crystal; space group; system; theory; remark; result
otherwise hydrogen-terminated Si(110) surface; -; "reaction SiH2Cl2(g) → SiH2Cl* + Cl* (dissociative adsorption; SiH2Cl goes to the Ge atom and Cl to the Si atom) at two bonded surface atoms (bare Si and bare Ge), 1.25 nm² simulation cell"; transition-state theory on rev-vdW-DF2//r²SCAN+rVV10; r2SCAN+rVV10 missed its lab check on barriers; "log10 of the rate constant in s⁻¹ from the adsorbed state at 800 °C 10.5; log10 of the rate constant in s⁻¹ from the adsorbed state at 1000 °C 10.6"
unsupported 5-cation-layer (111) slab cleaved from ferroelectric o-ZrO2 (Pca21); -; polarization along c, 1 F⁻ adsorbed on the positive surface and 1 O replaced by F on the negative surface per 46 Å² cell; r²SCAN+rVV10; not checked against measurements; "ECN of cation layer 1 from the P+ surface 5.8; ECN of cation layer 2 from the P+ surface 6.7; ECN of cation layer 3 from the P+ surface 6.8; ECN of cation layer 4 from the P+ surface 6.7; ECN of cation layer 5 from the P+ surface 5.8"
decomposition of chemisorbed or physisorbed CHOH to surface-bound COH and H on Al/Rh-terminated RhAl(110); -; -; r²SCAN+rVV10//rev-vdW-DF2; not checked against measurements; surface reaction energy ΔE, each adsorbate in its own cell -0.32 eV
amorphous Al2O3 with 7.2 OH per nm²; -; "reaction O-H* + MoO2Cl2 → O-MoO2Cl* + HCl at a full inhibitor layer of CF3C2H4SH (bound by CF3C2H4SH + OH* → C3H4SF3* + H2O; 2.7 per nm²), 1.11 nm² cell"; r²SCAN+rVV10; "not checked against measurements; one patch of a glass that a learned potential made; the separated products may be too high; the slab has a lower form"; reaction energy between isolated reactants and isolated products -0.41 eV
gaseous SiCl3(OH); -; name: trichloro(hydroxy)silane; B2GP-PLYP-D3(BJ)//ωB97X-D3(BJ); not checked against measurements; "vertical IP 11.75 eV; adiabatic ionization energy (AIE) 11.17 eV; EA (adiabatic) 0.40 eV; VDE (anion) 2.74 eV"
a free-standing (110) film of 6 cation layers cut from tetragonal (P42/nmc) Hf0.5Zr0.5O2; -; indexed on a 3.6 × 3.6 × 5.2 Å cell, Hf and Zr in alternate planes, with 1 × (O added as a peroxide) on each face per 26 Å² cell; r²SCAN+rVV10; "not checked against measurements; it may have no barrier to the lower form; only metastable"; "average M–O_2c bond length at the higher-vacuum-level surface 2.03 Å; mean Bader charge on O atoms coordinated to 2 cations on the higher-vacuum-level face -1.24 e; average M–O_4c bond length at the higher-vacuum-level surface 2.24 Å; mean Bader charge on O atoms coordinated to 4 cations on the higher-vacuum-level face -1.34 e; mean bond length of peroxide O bound to 2 cations (at the face with the higher vacuum level) 2.22 Å; mean Bader charge of peroxide O bound to 2 cations (at the face with the higher vacuum level) -0.69 e"
delta′-dititanium nitride; -; r2SCAN-optimized geometry; r²SCAN + Boltzmann transport with a constant mean free path; not checked against measurements; "[ρ(B) − ρ(0)]/ρ(0) (orbital, B ⊥ J, mean of three axes, Bλ = 100 T nm) 1.8 %; [ρ(B) − ρ(0)]/ρ(0) (orbital, B ⊥ J, mean of three axes, Bλ = 1000 T nm) 43 %; longitudinal Lorentz-force magnetoresistance Δρ/ρ_0 (three-axis mean, B × mean free path = 100 T nm) 0.74 %; longitudinal Lorentz-force magnetoresistance Δρ/ρ_0 (three-axis mean, B × mean free path = 1000 T nm) 14 %"
gaseous Ta(NtBu)(NEt2)2⁻; -; anion of: (tert-butylimido)bis(diethylamido)tantalum; ωB97M-V//ωB97X-D3(BJ); -; ground-state 2S + 1 value 1
decomposition of chemisorbed or physisorbed CH3C to surface-bound CH2C and H on Ni/Si-terminated NiSi(111); -; -; harmonic transition-state theory on r²SCAN+rVV10//rev-vdW-DF2; the same calculation in rev-vdW-DF2 missed its lab check on barriers; "log10 of the forward rate coefficient in s⁻¹ at 200 °C 5.0; log10 of the forward rate coefficient in s⁻¹ at 300 °C 6.3; log10 of the forward rate coefficient in s⁻¹ at 400 °C 7.2; log10 k_b (s⁻¹ per site, unit coverages) at 300 °C 2.4"
disordered RuO2 layer on Ru(0001), with 3.8 OH per nm² (a model of ruthenium's native oxide); -; reaction HfCl4 → HfCl3* + Cl*, 1.57 nm² cell, gas at 10 Pa; transition-state theory on rev-vdW-DF2//r²SCAN+rVV10; "this method missed its lab check on sticking probabilities; a structure isn't fully relaxed; from a constrained structure, not a true saddle; its electronic state is in doubt; one patch of a glass that a learned potential made; with estimated vibrations"; common logarithm of the rate coefficient for the reverse process (per second) at 250 °C 8.3
Ni5Al3; Cmmm; off-center O on the Ni site, Ni(4h), setting with a < b; PBEsol + defect scattering theory; not checked against measurements; direction-averaged residual resistivity per atomic percent in the dilute limit 29.1 μΩ cm per at.%
gas-phase reaction Li(MeCp) → Li + MeCp; -; -; PBE0-D3(BJ); not checked against measurements; "BDE_298 329.9 kJ/mol; reaction entropy ΔS_r (298 K, 1 bar) 138 J/(mol K)"
amorphous SiO2 with 4.1 OH groups/nm²; -; "C atom (in C4H10O2Si; bonded to 2 H, O and C; one of 2 alike) of the adsorbed product of the step O-H* + O-Si(OEt)3* → (O)2Si(OEt)2* + EtOH (earlier: Si(OEt)4 binds at O-H and loses OEt as EtOH), 0.69 nm⁻² coverage"; HSE06 ΔSCF on r²SCAN+rVV10 geometries; "its lab check passed, but had no case like this; one small patch, and a learned potential made the glass; the surface is metastable, as it has a lower form; the product may have lower forms"; C 1s BE (vs. E_vac of the adsorbate-free surface, one-point calibration to experiment) 292.27 eV
*AlH2F → *AlH2 + *F over Mo(110); -; -; rev-vdW-DF2; this method puts whole depositions too far uphill; surface reaction energy ΔE, each adsorbate in its own cell 0.81 eV
cadmoselite (cadmium(II) selenide); -; Ti_i defect, best-case growth conditions for incorporation, μ_Ti = -1.28 eV with the elemental standard state as zero; r²SCAN+rVV10 with HSE06 band edges; "a lower state may be missing; an unsure finite-size correction; not checked against measurements"; "formation energy at the VBM for charge state +4 -0.38 eV; formation energy at the VBM for charge state +3 -0.80 eV"
N on O's site in amorphous InGaZnO4 (cooled at 3 K/ps); -; at an O site originally bonded to Ga at 1.88 Å, Zn at 2.02 Å, Zn at 2.10 Å, In at 2.29 Å; DD-PBE0; "a learned potential made the glass; not checked against measurements, and a related check on crystals missed; a single hole may be bound too weakly; one site in one model"; "charge-state transition level (-/0) under the CBM 1.25 eV; charge-state transition level (-/0) referenced to the VBM 2.27 eV"
SiC; P63mc; Ge on C's site at the double Shockley stacking fault (6,2) on (0001), 4H polytype, Zhdanov numbers counted towards the Si face, charge 0, relative to its cubic site in the bulk; PBEsol on rescaled r²SCAN geometries (VASP); not checked against measurements; "E_site at d = 0.9 Å from the fault center (cation-face side, cubic layer) 0.027 eV; site energy at 1.6 Å from the fault center toward the anion face (cubic stacking) 0.026 eV; site energy at 4.1 Å from the fault center toward the anion face (cubic stacking) 0.015 eV"
gas-phase reaction MoOF3 → MoOF2 + F; -; -; a collision-limit estimate on r²SCAN-D4//PBE0-D3(BJ); not checked against measurements; "upper-limit estimate of log10(k_∞ / s⁻¹) at T = 200 °C -35.4; upper-limit estimate of log10(k_∞ / s⁻¹) at T = 300 °C -26.3; upper-limit estimate of log10(k_∞ / s⁻¹) at T = 400 °C -19.9"
wurtzite ZnO with Li on 25% of the cation sites and B on 25% of the cation sites; -; stress-free, one quasi-random Zn24Li12B12O48 cell, single domain; HSE; not checked against measurements; "C11 152 GPa; C12 69 GPa; C13 54 GPa; C33 115 GPa; C44 44 GPa"
Ta adatom on free-standing monolayer 2H-WSe2; -; -; r²SCAN+rVV10 + SOC; "the same atoms are lower as another defect; such values missed their lab check"; "charge-state transition level (0/+) referenced to the VBM 0.49 eV; charge-state transition level (0/+) under the CBM 0.93 eV; position of the +1/0 defect transition level relative to E_vac -4.60 eV; charge-state transition level (-/0) referenced to the VBM 1.25 eV; charge-state transition level (-/0) under the CBM 0.16 eV; position of the 0/-1 defect transition level relative to E_vac -3.84 eV"
Ni at the Σ11 (113)[1-10] symmetric tilt grain boundary in fcc Rh; -; one solute atom per 0.84 nm²; GGA-PBEsol; the same calculation in r2SCAN missed its lab check; min E_seg vs. substitutional solute in bulk Rh (E_seg < 0: segregation favored) -0.10 eV
antiparallel bilayer of SnSe2 on ZrSe2 with its upper layer shifted 5/12 of the cell's long diagonal from AbC CbA stacking; -; sites lettered from the bottom, anions in capitals, strained to a common lattice, AbC AcB is at 1/3; r²SCAN+rVV10; not checked against measurements; "ΔE vs. AbC AcB stacking 10.64 meV per unit cell; vertical distance between the nearest atomic planes of adjacent layers 3.179 Å; Δφ (electrostatic potential in vacuum, above minus below) 56.9 mV"
aqueous complex-formation reaction Cu(H2O)4⁺ + C2H3O2⁻ = Cu(C2H3O2)(H2O)⁰ + 3 H2O; -; ligand, in any protonation state: acetate; r²SCAN-D4/SMD//B3LYP-D4 with no outer waters; "the same calculation in ωB97M-V/SMD missed its lab check; the method's mean absolute error on like measurements is 8.8 log units"; log10 of the stability constant at 25 °C 8.9
InF2(CO)⁺ formation from gas-phase InF3(CO) (e⁻ + InF3(CO) → InF2(CO)⁺ + F + 2e⁻); -; -; B2GP-PLYP-D3(BJ)//ωB97X-D3(BJ); not checked against measurements; reaction threshold energy from thermochemistry at 0 K 12.82 eV
third intermediate in the aqueous cleavage of the Si-N bond of Si(NH2)3-NHSi(CH3)3 (a cluster model of SiCN) by water (helped by H3PO4); -; "3 further explicit waters, etchant at 1 mol/L, associative path; at this point: adduct"; ωB97M-V/SMD//B3LYP-D4; -; "Si(central)–N(leaving) Wiberg index 0.86; IAO charge on the central Si atom 1.76 e; charge of the departing N atom in the intrinsic atomic orbital basis -1.16 e; Si-O WBO (newly formed bond) 0.78"
the gas-phase reaction HfH4 + NH3 → HfH3(NH2) + H2; -; -; transition-state theory on CCSD(T)//PBE0-D3(BJ); "not checked against measurements; the reactants first form a complex; the barrier from the reactants' complex may be much higher"; "log10 of the pseudo-first-order rate constant in s⁻¹ at 100 Pa of co-reactant and 200 °C 6.1; log10 of the pseudo-first-order rate constant in s⁻¹ at 100 Pa of co-reactant and 300 °C 5.8; log10 of the pseudo-first-order rate constant in s⁻¹ at 100 Pa of co-reactant and 400 °C 5.6"
tetragonal (P42/nmc) Hf0.5Zr0.5O2 with Ca on 3.12% of the cation sites and compensating vacancies on 1.56% of the O sites; -; clamped to the polar phase's (111) plane at -3% biaxial strain, in its own lowest orientation, one quasi-random Zr16Hf15CaO63 cell; r²SCAN+rVV10; the tetragonal cell is distorted, and is tetragonal only on average; "crystallographic density 7.864 g cm⁻³; effective phonon frequency of the polar modes 303 cm^-1"
B1-phase AlN with Sc occupying 41.7% of cation sites; -; fully relaxed Al28Sc20N48 supercell, one special quasi-random structure; r²SCAN; the same calculation in r2SCAN+rVV10 missed its lab check; ΔE relative to wurtzite 14.7 meV per formula unit
non-crystalline In-Zn oxide of metal composition In:Zn = 5:1; -; "Zn atom (bonded to 4 O; 2.11 Å from the defect) at interstitial H (charge -1; as a hydroxyl; nearest metals Zn at 2.1 Å, In at 2.5 Å, In at 2.5 Å, In at 2.6 Å and In at 3.2 Å)"; HSE06 on r²SCAN geometries; "such values missed their lab check; a learned potential made the glass; it may ionize in a larger cell; metals trap two of the electrons, and in HSE06 such forms are almost never as stable as charge +1"; zinc-67 quadrupolar coupling C_Q 35.5 MHz
reaction 1/2 [IrCl3]2(g) + 3/2 SiH4(g) → Ir(s) + 3/2 SiCl2(g) + 3 H2(g); -; -; RPBE//rev-vdW-DF2; this method missed its lab check, putting depositions too far uphill; "reaction energy (electronic) -1.95 eV; free energy change of the reaction at 200 °C, 1 bar of each gas -3.66 eV; free energy change of the reaction at 300 °C, 1 bar of each gas -3.98 eV; free energy change of the reaction at 400 °C, 1 bar of each gas -4.30 eV"
the gas-phase dissociative electron attachment e⁻ + NbO(OMe)2 → Nb(OMe)2 + O⁻; -; -; PBE0-D3(BJ)//ωB97X-D3(BJ); not checked against measurements; reaction threshold energy from thermochemistry at 0 K 5.60 eV
reaction Ni(EtCp)2* + O* → Ni(cyclo[C(CHCH3)CHCHCHCH])(EtCp)* + OH* on Ni(111); -; -; optB88-vdW//rev-vdW-DF2; this method puts whole depositions too far uphill; surface reaction energy ΔE, each adsorbate in its own cell -1.31 eV